- gas-phase dissociative ionization e⁻ + AlCpMe2 → AlCpMe + CH3⁺ + 2 e⁻: r2SCAN-D4//ωB97X-D3(BJ) (remark: not checked against measurements) thermochemical onset at 0 K 13.17 eV
- electron-impact ion-pair formation from gas-phase WS3 giving WS2⁺ and S⁻: CCSD(T)//ωB97X-D3(BJ) (remark: not checked against measurements; some of this molecule's thresholds have a large triples correction) thermochemical onset at 0 K 10.72 eV
- gas-phase ion-pair formation e⁻ + HfCpF2 → HfF2⁺ + Cp⁻ + e⁻: r2SCAN-D4//ωB97X-D3(BJ) (remark: not checked against measurements) thermochemical onset at 0 K 10.22 eV
- gas-phase dissociative electron attachment e⁻ + ZrCl2(NMe2) → ZrCl2 + NMe2⁻: CCSD(T)//ωB97X-D3(BJ) (remark: not checked against measurements) thermochemical onset at 0 K 3.76 eV
- gas-phase dissociative electron attachment e⁻ + Ru(C6H6)(cod) → Ru(C6H6)⁻ + cod, cod: 1,5-cyclooctadiene: PBE0-D3(BJ)//ωB97X-D3(BJ) (remark: not checked against measurements) thermochemical onset at 0 K 3.18 eV
- SnBr + Br⁻ channel of DEA to gaseous SnBr2: ωB97M-V//ωB97X-D3(BJ) (remark: not checked against measurements) thermochemical onset at 0 K 0.01 eV
- gas-phase ion-pair formation e⁻ + MgCl(OtBu) → Mg(OtBu)⁺ (rearranged) + Cl⁻ + e⁻: PBE0-D3(BJ)//ωB97X-D3(BJ) (remark: not checked against measurements) thermochemical onset at 0 K 8.26 eV
- gas-phase dissociative ionization e⁻ + SnCl2(OiPr) → SnCl2⁺ + OiPr + 2 e⁻: B2GP-PLYP-D3(BJ)//ωB97X-D3(BJ) (remark: not checked against measurements) thermochemical onset at 0 K 11.39 eV
- e + CoBr(CO)3 → CO + CoBr(CO)2+ + 2e (dissociative ionization, gas phase): r2SCAN-D4//ωB97X-D3(BJ) (remark: not checked against measurements; a ground state's spin is unsure) thermochemical onset at 0 K 10.23 eV
- the gas-phase dissociative electron attachment e⁻ + Ge(OH)(OtBu) → Ge(OH)⁻ + OtBu: ωB97M-V//ωB97X-D3(BJ) (remark: not checked against measurements) thermochemical onset at 0 K 3.48 eV
- Br-loss channel forming GeClBr⁻ in DEA to gaseous GeClBr2: PBE0-D3(BJ)//ωB97X-D3(BJ) (remark: not checked against measurements) thermochemical onset at 0 K -0.01 eV
- the gas-phase dissociative ionization e⁻ + AlH2(OMe) → AlH2⁺ + OCH3 + 2 e⁻: CCSD(T)//ωB97X-D3(BJ) (remark: not checked against measurements) thermochemical onset at 0 K 12.11 eV
- gas-phase electron-impact dissociative ionization e + SnFBr → SnBr⁺ + F + 2e: r2SCAN-D4//ωB97X-D3(BJ) (remark: not checked against measurements) thermochemical onset at 0 K 12.23 eV
- the gas-phase dissociative electron attachment e⁻ + VS2 → VS⁻ + S: r2SCAN-D4//ωB97X-D3(BJ) (remark: not checked against measurements; a ground state's spin is unsure) thermochemical onset at 0 K 3.18 eV
- e + HfF(NH3) → NH3 + HfF+ + 2e (dissociative ionization, gas phase): B2GP-PLYP-D3(BJ)//ωB97X-D3(BJ) (remark: not checked against measurements) thermochemical onset at 0 K 8.11 eV
- the gas-phase dissociative ionization e⁻ + CF3CHF → CF3CF + H⁺ + 2 e⁻, parent molecule: 1,2,2,2-tetrafluoroethyl radical: B2GP-PLYP-D3(BJ)//ωB97X-D3(BJ) (remark: not checked against measurements) thermochemical onset at 0 K 17.75 eV
- MoCl(CO)3 + Cl⁻ channel of DEA to gaseous MoCl2(CO)3: B2GP-PLYP-D3(BJ)//ωB97X-D3(BJ) (remark: not checked against measurements; a ground state's spin is unsure) thermochemical onset at 0 K -0.46 eV
- the gas-phase dissociative ionization e⁻ + Ru(OMe)2 → Ru(OMe) + OCH3⁺ (rearranged) + 2 e⁻: ωB97M-V//ωB97X-D3(BJ) (remark: not checked against measurements) thermochemical onset at 0 K 10.48 eV
- Br-loss channel forming SO2Br⁻ in DEA to gaseous SO2Br2: CCSD(T)//ωB97X-D3(BJ) (remark: not checked against measurements) thermochemical onset at 0 K -2.37 eV
- gas-phase dissociative electron attachment e⁻ + SnCl3(OtBu) → SnCl2(OtBu) + Cl⁻: B2GP-PLYP-D3(BJ)//ωB97X-D3(BJ) (remark: not checked against measurements) thermochemical onset at 0 K 0.05 eV
- gas-phase ion-pair formation e⁻ + ZnMeBr → ZnBr⁻ + CH3⁺ + e⁻: B2GP-PLYP-D3(BJ)//ωB97X-D3(BJ) (remark: not checked against measurements) thermochemical onset at 0 K 10.66 eV
- gas-phase dissociative ionization e⁻ + ScCl3(NCMe) → ScCl3 + MeCN⁺ + 2 e⁻, NCMe: acetonitrile: r2SCAN-D4//ωB97X-D3(BJ) (remark: not checked against measurements) thermochemical onset at 0 K 13.06 eV
- gas-phase ion-pair formation e⁻ + Si(nPr)F2 → Si(nPr)F⁺ + F⁻ + e⁻: r2SCAN-D4//ωB97X-D3(BJ) (remark: not checked against measurements) thermochemical onset at 0 K 10.15 eV
- gas-phase dissociative ionization e⁻ + PtMe(cod) → PtMe + cod⁺ + 2 e⁻, cod: 1,5-cyclooctadiene: ωB97M-V//ωB97X-D3(BJ) (remark: not checked against measurements) thermochemical onset at 0 K 10.57 eV